Calculated properties

trigonal AlBaGa₃O₈Sr (#143) / PBEsol+D3 / calculated band gap Eg: 3.10 eV
monoclinic Sb₄SeTe₅ (#12) / hybrid DFT (HSE06) / calculated band gap Eg: 0.00 eV
2H-CrS₂ / r2SCAN+D3(BJ) / lowest q = 0 optical phonon frequency ν_opt (minus sign if imaginary): 26.04 cm^-1
β-GaS (#194), started as P63/mmc / r2SCAN+D3(BJ) / energy relative to the R-3m phase: -4.68 meV/atom
SrMgRh2Ge2 (P-3m1) / PET-OMat-S (machine-learned potential) / elastic modulus C44: 37.87 GPa / Poisson's ratio (Voigt–Reuss–Hill average): 0.257 / longitudinal wave velocity of the polycrystalline aggregate: 4.519 km/s / shear sound speed (polycrystalline): 2.583 km/s / Debye temperature from elastic constants: 315.9 K
MgCd2BeTe4 (Pm) / DFT-PBEsol / harmonic average of the effective mass of holes over crystal directions: 0.296 m₀ / modulus of rigidity (Hill average): 16.09 GPa / E_Hill: 42.87 GPa / Poisson's ratio (Voigt–Reuss–Hill average): 0.332 / longitudinal wave velocity of the polycrystalline aggregate: 3.503 km/s
hexagonal AlB₂ (#191) / DFT-PBEsol / ab-plane electron-phonon resistivity at 300 K: 3.833 μΩ-cm / c-axis resistivity due to electron-phonon scattering at 300 K: 3.315 μΩ-cm / λep: 0.428 / mean free path of electrons at 300 K: 28.75 nm
tetragonal GaMnV (#107), -1.5% uniaxial strain along [001] / DFT (r2SCAN) / lowest q = 0 optical phonon frequency ν_opt (minus sign if imaginary): 196.3 cm^-1